Simulation summary

[rev-vdW-DF2] WTaTe4 in No. 187: atomic volume = 26.2 Å^3/atom
[PBE] antiperovskite Mn3ZnC in Pm-3m: atomic volume = 11.6 Å^3/atom
[PBEsol] V2YLaO6 in No. 164, spins ferromagnetic: magnetization M = 0.35 μ_B/atom
[SevenNet-0 (machine-learned potential)] In3PAs2 in No. 44: ΘD (elastic) = 213.4 K
[GFN1-xTB (tight binding)] PtZrS2Se2, 2D sheet: hole effective mass mh* harmonically averaged over directions = 2.162 m0
[SCAN] WSSe in No. 187, -1% biaxial strain in the (0001) plane (remark: doubtful): electron effective mass m* = 0.44 m0
[PBE] manganese(II) selenide (MnSe) in No. 119, on the lattice of MnS: theoretical Eg = 0.60 eV [experimental value: unstrained MnSe (NaCl type, Fm-3m): band gap = 2.5 eV]
[PBE] Ge3Si3N8 in No. 174, +0.5% biaxial strain in the (0001) plane: lattice parameter a = 7.925 Å, lattice parameter c = 3.009 Å, calculated density = 4.202 g/cc, mean distance to the closest neighbouring atom = 1.779 Å, shortest N–neighbor distance in the first coordination shell = 1.748 Å, d_max from N to its first coordination shell = 1.876 Å
[PBEsol] Co3PdGeSi3 in R3: D(E) averaged from about 0.2 eV below to about 0.2 eV above EF = 0.442 states/eV per atom
[PBEsol] Ga3PAs2 in Imm2, +1.12% shear strain between [010] and [100]: elastic strain energy = 0.271 meV per atom, shearing stress (τ) = 0.362 GPa
[GFN1-xTB (tight binding)] Si3C2Ge in No. 156: atomic volume = 15.3 Å^3/atom
[PBE+D3(BJ)] MoW2NbS8 in No. 25: atomic volume = 17.6 Å^3/atom